Simulation summary

cubic GaAs, point defect Sb(Ga), charge +1, 1 unpaired electron, no free-carrier scattering, 1e20 defects/cm³ by r2SCAN + T-matrix and Boltzmann transport (remark: this method missed its lab check on dopants that give free carriers; the defect's scattering is probably a little low; leaves out scattering by the defect's spin or reorientation) => reduction in lattice thermal conductivity at 300 K 54 %, additional thermal resistivity at 300 K 27 m K/kW
periclase (MgO), point defect Co(Mg), neutral, 3 unpaired electrons, 1e20 defects/cm³ by r2SCAN + T-matrix and Boltzmann transport (remark: this method missed its lab check; leaves out scattering by the defect's spin or reorientation) => reduction in lattice thermal conductivity at 300 K 15 %, additional thermal resistivity at 300 K 3.3 m K/kW
C (Fd-3m), interstitial Cl, charge +1, no free-carrier scattering, 1e20 defects/cm³ by r2SCAN + T-matrix and Boltzmann transport (remark: this method missed its lab check on dopants that give free carriers) => reduction in lattice thermal conductivity at 300 K 80 %, additional thermal resistivity at 300 K 1.8 m K/kW
wurtzite GaN (P6_3mc, no. 186), point defect As(N), neutral, 1e20 defects/cm³, averaged over directions by r2SCAN + T-matrix and Boltzmann transport (remark: this method missed its lab check) => reduction in lattice thermal conductivity at 300 K 48 %, additional thermal resistivity at 300 K 3.8 m K/kW
wurtzite AlN (P63mc), Bi on Al's site, neutral, 1e20 defects/cm³, averaged over directions by r2SCAN + T-matrix and Boltzmann transport (remark: this method missed its lab check) => reduction in lattice thermal conductivity at 300 K 72 %, additional thermal resistivity at 300 K 7.5 m K/kW
diamond cubic Si (Fd-3m), Er on Si's site, charge +1, Er relaxed off the site, no free-carrier scattering, 1e20 defects/cm³ by r2SCAN + T-matrix and Boltzmann transport (remark: this method missed its lab check on dopants that give free carriers; rough, as its electronic state depends on the k-points; sensitive to a small gap between the defect's levels) => reduction in lattice thermal conductivity at 300 K 73 %, additional thermal resistivity at 300 K 16 m K/kW
zincblende BN, point defect S(N), charge +1, no free-carrier scattering, 1e20 defects/cm³ by HSE06 (partly with r2SCAN force constants) + T-matrix and Boltzmann transport (remark: the same calculation in r2SCAN missed its lab check on dopants that give free carriers; the defect's scattering is probably a little low) => reduction in lattice thermal conductivity at 300 K 38 %, additional thermal resistivity at 300 K 0.67 m K/kW
4H-SiC (P6_3mc, no. 186), point defect P(i), 4H polytype, charge +3, no free-carrier scattering, 1e20 defects/cm³, averaged over directions by PBEsol (partly with r2SCAN force constants) + T-matrix and Boltzmann transport (remark: the same calculation in r2SCAN missed its lab check on dopants that give free carriers; the defect's scattering is probably a little low; from a small supercell, whose images affect the defect strongly; the force constants are rough) => reduction in lattice thermal conductivity at 300 K 44 %, additional thermal resistivity at 300 K 1.9 m K/kW